| Compound | Symmetry | System | Functional | Remark | Result |
|---|---|---|---|---|---|
| tantalum(III) nitride (TaN) | No. 187 | ruthenium diffusing by the vacancy mechanism, substitutional on the Ta site, paired with V_Ta | r2SCAN meta-GGA | not checked against measurements; activation energies built on it missed their lab check | E$_m$ in the (001) plane 3.57 eV; upper bound on the 3D migration barrier 4.72 eV; peak energy of the highest impurity–vacancy exchange step, measured from the most strongly bound impurity–vacancy pair 3.19 eV |
| Al vacancy in the terminating Al layer of C2/m CuAl(11-1) | - | most stable displacive 1×1 reconstruction found, indexed in the β = 125° cell | DFT (PBEsol) | the same calculation in r2SCAN missed its lab check on pure metals' adatoms; this form of the face wouldn't be stable in equilibrium; the path runs obliquely to this direction | hopping barrier along [1-10] 0.86 eV; E$_f$ + E$_m$, diffusion ∥ [1-10], stoichiometric, 300 °C 1.08 eV; migration energy perpendicular to [1-10] 0.86 eV; diffusion activation energy Q = E$_f$ + E$_m$ across [1-10], stoichiometric crystal at 300 °C 1.08 eV |
| titanium diboride (TiB$_2$) | No. 191 | silver diffusing by the vacancy mechanism, substitutional on the Ti site, paired with V_Ti | optB86b-vdW on r2SCAN geometries | not checked against measurements; activation energies built on it missed their lab check | E$_m$ in the (001) plane 5.15 eV; upper bound on the 3D migration barrier 8.69 eV; peak energy of the highest impurity–vacancy exchange step, measured from the most strongly bound impurity–vacancy pair 1.17 eV |
| Rh adatom on the Rh/Si-terminated (100) surface of B20 RhSi | - | unreconstructed, termination with the lowest surface energy | RPBE | the same calculation in r2SCAN missed its lab check on pure metals' adatoms; a lower path may exist | migration barrier E$_m$ along the faster of two orthogonal in-plane axes 0.97 eV; activation energy of diffusion, formation plus migration (along the faster of two perpendicular surface axes, stoichiometric crystal at 300 °C) 1.97 eV; migration energy barrier ΔE$_m$ for the slower of two perpendicular axes in the surface plane 1.42 eV; activation energy of diffusion, formation plus migration (along the slower of two perpendicular surface axes, stoichiometric crystal at 300 °C) 2.42 eV; migration barrier counted from the lowest metastable state on its path (along the slower of two perpendicular surface axes) 1.34 eV |
| Si monovacancy on C40 TaSi$_2$(10-12) with Si termination | - | unreconstructed, termination with the lowest surface energy | DFT (PBEsol) | the same calculation in r2SCAN missed its lab check on pure metals' adatoms; a lower path may exist; uses lower magnetic states in which it wasn't relaxed; this ideal face wouldn't be stable in equilibrium | migration energy perpendicular to [010] 1.56 eV; diffusion activation energy Q = E$_f$ + E$_m$ across [010], stoichiometric crystal at 300 °C 2.40 eV |
| ScSi | Cmcm | Sc-Si divacancy | RPBE | the same calculation in r2SCAN missed its lab check on diffusion in compounds; a lower path may exist | a-axis diffusion barrier 1.84 eV; total activation enthalpy of diffusion along [100], ΔH$_f$ + ΔH$_m$, at stoichiometry and 300 °C 4.95 eV; activation energy for migration along [010] 1.95 eV; activation energy Q for diffusion ∥ b, defect formation energy plus migration barrier, stoichiometric compound at 300 °C 5.06 eV |
| diffusion of the interstitial C along the Σ3 (111)[1-10] symmetric tilt grain boundary in CsCl-type RhAl | - | - | r2SCAN meta-GGA | not checked against measurements | migration barrier E$_m$, [1-10] direction 0.90 eV; migration barrier E$_m$, [11-2] direction 0.90 eV; lowest-direction migration energy relative to bulk 0.33 eV; migration barrier in the easiest direction minus the bulk's, plus the segregation energy -1.82 eV |
| platinum dialuminide (PtAl$_2$) | No. 225 | V_Pt–V_Al complex | RPBE | the same calculation in r2SCAN missed its lab check on diffusion in compounds | migration barrier 1.10 eV; activation energy for diffusion (formation + migration), stoichiometric crystal at 300 °C 4.20 eV |
| aluminum self-interstitial diffusion along a symmetrical Σ5 (310)/[001] tilt boundary in CsCl-structured IrAl | - | - | DFT (PBEsol) | not checked against measurements; may depend on the cell's width | migration barrier E$_m$, [1-30] direction 3.13 eV; lowest-direction migration energy relative to bulk 0.77 eV; migration barrier in the easiest direction minus the bulk's, plus the segregation energy -6.95 eV |
| diffusion of the pair of substitutional Cr and a vacancy on Al sites in bulk corundum Al2O3 | - | charge state q = -3 | HSE06 hybrid DFT | not checked against measurements; no finite-size charge correction | migration energy 2.98 eV |
| diffusion of the pair of substitutional Ge and a vacancy on Si sites along the Σ5 (210)[001] symmetric tilt grain boundary in diamond-cubic Si | - | charge state q = 0 | DFT (PBEsol) | not checked against measurements | migration barrier E$_m$, [001] direction 1.79 eV; migration barrier E$_m$, [1-20] direction 1.83 eV; lowest-direction migration energy relative to bulk 1.45 eV; migration barrier in the easiest direction minus the bulk's, plus the segregation energy -0.11 eV |
| Al3Hf | I4/mmm | Al vacancy, D022 structure | DFT (PBEsol) | the same calculation in r2SCAN missed its lab check on diffusion in compounds | migration barrier in the basal plane 1.06 eV; activation enthalpy of diffusion perpendicular to c, ΔH$_f$ + ΔH$_m$, at stoichiometry and 300 °C 3.31 eV; migration barrier along c 1.16 eV; activation energy for diffusion along c (formation + migration), stoichiometric crystal at 300 °C 3.40 eV |